Calculated properties

According to r2SCAN meta-GGA, tetragonal GeLi2Se4Sr (space group I-42m) has an onset of strong absorption (10 per μm) of 3.221 eV, a reflectance at 589 nm of 19.73 %, a refractive index at 589 nm of 2.598, an extinction coefficient at 589 nm of 0.004, a refractive index at 193 nm of 2.039 and an extinction coefficient at 193 nm of 1.838.
At the evGW0@r²SCAN level, tetragonal Ga5H9 (space group I4mm) shows an onset of strong absorption (10 per μm) of 5.385 eV, a reflectance at 589 nm of 9.573 %, a refractive index at 589 nm of 1.896, an extinction coefficient at 589 nm of 0.000, a refractive index at 193 nm of 2.936 and an extinction coefficient at 193 nm of 0.705.
According to DFT (PBEsol), Ba2La2O5 (space group P21/c) has an onset of strong absorption (10 per μm) of 4.343 eV, a reflectance at 589 nm of 15.43 %, a refractive index at 589 nm of 2.294, an extinction coefficient at 589 nm of 0.000, a refractive index at 193 nm of 2.241 and an extinction coefficient at 193 nm of 1.282.
According to WC, YbFCl (space group P4/nmm) has an onset of strong absorption (10 per μm) of 2.255 eV, a reflectance at 589 nm of 19.30 %, a refractive index at 589 nm of 2.540, an extinction coefficient at 589 nm of 0.240, a refractive index at 193 nm of 2.259 and an extinction coefficient at 193 nm of 0.146.
According to GW (G0W0 from r²SCAN), Ca2TiSe4 (space group Cmmm) has an onset of strong absorption (10 per μm) of 2.153 eV, a reflectance at 589 nm of 26.61 %, a refractive index at 589 nm of 3.066, an extinction coefficient at 589 nm of 0.423, a refractive index at 193 nm of 2.238 and an extinction coefficient at 193 nm of 1.223.
According to r²SCAN+rVV10, monoclinic SSb2Te2 (space group P2/m) has an onset of strong absorption (10 per μm) of 0.936 eV, a reflectance at 589 nm of 61.98 %, a refractive index at 589 nm of 5.143, an extinction coefficient at 589 nm of 4.047, a refractive index at 193 nm of 0.990 and an extinction coefficient at 193 nm of 1.532.
According to r2SCAN meta-GGA, monoclinic As2CaO8Ti (space group C2/m) has an onset of strong absorption (10 per μm) of 3.742 eV, a reflectance at 589 nm of 11.77 %, a refractive index at 589 nm of 2.044, an extinction coefficient at 589 nm of 0.000, a refractive index at 193 nm of 2.189 and an extinction coefficient at 193 nm of 0.669.
At the HLE17 level, triclinic CaNbO6V (space group P-1) (ordering with P-1 symmetry, 67% of pairs unlike) shows an onset of strong absorption (10 per μm) of 2.889 eV, a reflectance at 589 nm of 18.35 %, a refractive index at 589 nm of 2.499, an extinction coefficient at 589 nm of 0.000, a refractive index at 193 nm of 1.833 and an extinction coefficient at 193 nm of 1.280.
At the MN15-L level, orthorhombic Ag2Cl3Li (space group Fmmm) shows an onset of strong absorption (10 per μm) of 4.278 eV, a reflectance at 589 nm of 10.95 %, a refractive index at 589 nm of 1.989, an extinction coefficient at 589 nm of 0.000, a refractive index at 193 nm of 2.096 and an extinction coefficient at 193 nm of 0.781.
According to DD-PBE0, rhombohedral KO3RbSn2 (space group R-3m) has an onset of strong absorption (10 per μm) of 3.206 eV, a reflectance at 589 nm of 15.91 %, a refractive index at 589 nm of 2.319, an extinction coefficient at 589 nm of 0.128, a refractive index at 193 nm of 1.534 and an extinction coefficient at 193 nm of 0.897.
According to DFT (PBEsol), CuAu-ordered CuInS2 (space group P-4m2) (-0.8% biaxial strain in the (001) plane) has an onset of strong absorption (10 per μm) of 1.620 eV, a reflectance at 589 nm of 27.18 %, a refractive index at 589 nm of 2.896, an extinction coefficient at 589 nm of 0.854, a refractive index at 193 nm of 1.805 and an extinction coefficient at 193 nm of 1.819. In the lab, unstrained CuInS2 (chalcopyrite, I-42d) shows a refractive index of 2.6.
At the DD-PBE0 level, monoclinic CKN (space group Cc) shows an onset of strong absorption (10 per μm) of 10.74 eV, a reflectance at 589 nm of 2.931 %, a refractive index at 589 nm of 1.413, an extinction coefficient at 589 nm of 0.000, a refractive index at 193 nm of 1.481 and an extinction coefficient at 193 nm of 0.000. Experiment gives CKN (Fm-3m) a refractive index of 1.41 (single crystal, at 589 nm, 298 K).